{"compound": "cubic antiperovskite Li3HS", "method": "r2SCAN meta-GGA", "mean atomic volume [Å3/atom]": 10.9}
{"compound": "Pb4TlRb3O6", "space_group": "R3", "method": "r2SCAN meta-GGA", "mean atomic volume [Å3/atom]": 23.9}
{"compound": "NbS3-I", "space_group": "P-1", "method": "r2SCAN+rVV10", "mean atomic volume [Å3/atom]": 19.3}
{"compound": "NbHfCN", "space_group": "P4/mmm", "method": "DFT (PBE)", "mean atomic volume [Å3/atom]": 11.6}
{"compound": "Sc2CuGa", "space_group": "P4/mmm", "method": "r2SCAN meta-GGA", "mean atomic volume [Å3/atom]": 17.9}
{"compound": "NbSr2N3", "space_group": "Cmc21", "method": "r2SCAN meta-GGA", "mean atomic volume [Å3/atom]": 18.8}
{"compound": "Zn5Se4I2", "space_group": "P-4m2", "method": "optB86b-vdW", "mean atomic volume [Å3/atom]": 26.4}
{"compound": "InAu3Sb2", "space_group": "P-62m", "method": "r2SCAN+rVV10", "mean atomic volume [Å3/atom]": 22.8}